DFT results

1. CaAg2Sn (No. 225): r²SCAN volume 21.5 Å³/atom
2. La3Ir2Pt2Si4 (No. 71): r²SCAN plasma frequency 2.85 eV, rms Fermi velocity 3.18 ×10⁵ m/s, resistivity times mean free path 21.4 ×10⁻¹⁶ Ω m², lowest plasma frequency 2.36 eV, highest plasma frequency 3.53 eV, resistivity times mean free path along best axis 14.3 ×10⁻¹⁶ Ω m²
3. C2H8Co3O10S2 (P21/c): HSE06 calculated least direct gap 4.45 eV
4. AgSbH2Cl8 (No. 12): r²SCAN+rVV10 electron mass (along b) 1.7 m_e, electron mass (along a) 4.8 m_e, electron mass (normal to the ab plane) 9.4 m_e
5. BaTeSe (No. 44): r²SCAN+rVV10 width of hyperbolic range 1.62 eV, mean interband ε2 from 800 to 2500 nm 1.1
6. La2PtZn (No. 38): r²SCAN colour CIELAB (L*) 77, colour CIELAB (a*) 5, colour CIELAB (b*) 13, colour CIELAB (C*) 14
7. Zr4SnC2Sb (P-6m2): r²SCAN volume 18.1 Å³/atom
8. Ba2ZnSn (No. 225): r²SCAN shear modulus 18.6 GPa, Young's modulus 45.3 GPa, Poisson ratio 0.22, density 5.19 g/cm³, hydrostatic bulk modulus 26.6 GPa, universal anisotropy index 0.09
9. CeAgTeSe (No. 166): r²SCAN+rVV10 electron density of states mass 18 m_e, effective density of conduction states at 300 K 1.9e+21 per cm³, distance to the next conduction band of its spin 0.00 eV, hole mass 14 m_e, hole density of states mass 8.9 m_e, effective density of valence states at 300 K 6.7e+20 per cm³
10. Y3IrO7 (No. 63): r²SCAN shear modulus 70.1 GPa, Young's modulus 186 GPa, Poisson ratio 0.32, density 6.66 g/cm³, hydrostatic bulk modulus 176 GPa, universal anisotropy index 1.1
11. BaSr2Ca (No. 25): r²SCAN elastic constant (C11) 21.4 GPa, elastic constant (C12) 12.2 GPa, elastic constant (C13) 3.3 GPa, elastic constant (C22) 12.3 GPa, elastic constant (C23) 9.8 GPa, elastic constant (C33) 21.2 GPa
12. mercury(II) sulfide (No. 223): r²SCAN+rVV10 energy above hull 168 meV/atom, cohesive energy 1.98 eV/atom, density 6.06 g/cm³, formation energy with spin-orbit coupling -0.082 eV/atom; vs experiment: HgS (alpha, P3121): density 8.1 g/cm³ (298 K); HgS (phase not stated): cohesive energy 398.3 kJ/mol (298 K), formation enthalpy -13.9 kcal/mol (298 K)
13. Sc6Ge2As3Te (No. 12): r²SCAN states at the Fermi level 0.29 per eV per atom
14. Cu2HgGeSe2S2 (No. 5): GW (G0W0 from HSE06) quasiparticle weight at valence top 0.74, quasiparticle weight at conduction bottom 0.78
15. BaAgCuCl5 (No. 15): r²SCAN+U+rVV10 field gradient Vzz (Cu) -10.3 ×10²¹ V/m², field gradient's asymmetry (Cu) 0.04, quadrupole coupling size (Cu) 54.9 MHz, highest NQR line (Cu) 27.5 MHz
16. Y3GeN (No. 63): r²SCAN shear modulus 57.0 GPa, Young's modulus 142 GPa, Poisson ratio 0.25, density 5.57 g/cm³, hydrostatic bulk modulus 93.7 GPa, universal anisotropy index 0.30
17. SrPaBr6 (No. 15): r²SCAN+rVV10 shifted to the HSE06 gap onset of direct absorption at 1 per μm 4.50 eV, calculated onset above band gap 1.16 eV, onset of direct absorption at 10 per μm 5.84 eV, direct absorption at 589 nm 0.00 per μm, efficiency of an ideal solar cell 0.5 μm thick by direct absorption 0.3 %
18. La6PtAu2N (P21/c): r²SCAN electrons per atom (filled shells, La 5d) 2.0, band centre from the Fermi level (filled shells, La 5d) -1.91 eV, electrons per atom (filled shells, La 4f) 0.2, band centre from the Fermi level (filled shells, La 4f) -2.12 eV, electrons per atom (filled shells, Pt 5d) 8.9, band centre from the Fermi level (filled shells, Pt 5d) -3.86 eV
19. MnSbO4 (Cmmm): r²SCAN+U elastic constant (C11) 480 GPa, elastic constant (C12) 9.2 GPa, elastic constant (C13) 130 GPa, elastic constant (C22) 199 GPa, elastic constant (C23) 96.1 GPa, elastic constant (C33) 488 GPa
20. P5N5Br10 (No. 2): r²SCAN+rVV10 shifted to the HSE06 gap onset of direct absorption at 1 per μm 4.74 eV, calculated onset above band gap 0.15 eV, onset of direct absorption at 10 per μm 5.10 eV, direct absorption at 589 nm 0.00 per μm, efficiency of an ideal solar cell 0.5 μm thick by direct absorption 0.0 %
21. CaPdSb (No. 187): r²SCAN states at Fermi level with spin-orbit coupling 0.35 per eV per atom
22. Mg3Au2Zn4 (C2/m): r²SCAN plasma frequency 7.11 eV, rms Fermi velocity 10.3 ×10⁵ m/s, resistivity times mean free path 10.6 ×10⁻¹⁶ Ω m², lowest plasma frequency 6.30 eV, highest plasma frequency 7.49 eV, resistivity times mean free path along best axis 9.61 ×10⁻¹⁶ Ω m²
23. Mg2Ag3Au3 (Immm): r²SCAN permittivity at 633 nm (ε1) -20, permittivity at 633 nm (ε2) 7.2
24. antimony chloride oxide (No. 12): r²SCAN+rVV10 formation energy -1.29 eV/atom; vs experiment: SbOCl (P21/c): formation enthalpy -379.9 kJ/mol (298 K)
25. Ti4PtN2 (No. 63): r²SCAN field gradient Vzz (N) 0.16 ×10²¹ V/m², field gradient's asymmetry (N) 0.94, quadrupole coupling size (N) 0.080 MHz, highest NQR line (N) 0.078 MHz
26. CsPbMnCl6 (P1): r²SCAN+U+rVV10 volume 28.0 Å³/atom
27. RbNaNpCl5 (C2/c): r²SCAN+U mean Bader charge (Rb) 0.90 e, mean Bader charge (Na) 0.89 e, mean Bader charge (Np) 2.12 e, mean Bader charge (Cl) -0.78 e
28. NdRh4B4 (No. 137): r²SCAN colour CIELAB (L*) 77, colour CIELAB (a*) 2, colour CIELAB (b*) -2, colour CIELAB (C*) 3
29. SrSc2(SeO3)4 (No. 2): r²SCAN shifted to the HSE06 gap refractive index at 589 nm (at 25° from b) 1.79, refractive index at 589 nm (at 22° from c) 1.88, refractive index at 589 nm (at 18° from a) 1.92
30. BiCuSF2 (Cmcm): r²SCAN formation energy -1.46 eV/atom
31. La5As4S (No. 139): r²SCAN+rVV10 volume 28.6 Å³/atom
32. C13H8Br3CuN2O (No. 7): r²SCAN+rVV10 mean Bader basin volume (N) 14.9 Å³, mean Bader basin volume (H) 5.6 Å³, mean Bader basin volume (Cu) 17.6 Å³, mean Bader basin volume (C) 9.6 Å³, mean Bader basin volume (O) 13.7 Å³, mean Bader basin volume (Br) 35.1 Å³